V2Ru3 intermetallic (No. 139) by r2SCAN meta-GGA -> ρ0 × λ (∥ c) 25.58 10⁻¹⁶ Ω m²
Ru3NiSi2 (P-4m2) by r2SCAN meta-GGA -> ρ0 × λ (∥ c) 7.063 10⁻¹⁶ Ω m²
Ti2Zn intermetallic (No. 189) by r2SCAN meta-GGA -> ρ0 × λ (∥ c) 15.19 10⁻¹⁶ Ω m²
LaCuZnAl2 intermetallic (No. 119), on the lattice of LaAuZnAl2 by r2SCAN meta-GGA -> ρ0 × λ (∥ c) 12.08 10⁻¹⁶ Ω m²
strontium magnesium copper germanide (SrMgCu2Ge2) (No. 164), on the lattice of SrMgZn2Ge2 by r2SCAN meta-GGA -> ρ0 × λ (∥ c) 18.83 10⁻¹⁶ Ω m²
Pd5Al intermetallic (No. 123) by r2SCAN meta-GGA -> ρ0 × λ (∥ c) 12.76 10⁻¹⁶ Ω m²
yttrium scandium indium oxide (Y2ScInO) (No. 123) by r2SCAN meta-GGA -> ρ0 × λ (∥ c) 14.41 10⁻¹⁶ Ω m²
YCu2Ga2 intermetallic (No. 139), on the lattice of YZn2Ga2 by DFT (PBEsol) -> ρ0 × λ (∥ c) 12.60 10⁻¹⁶ Ω m²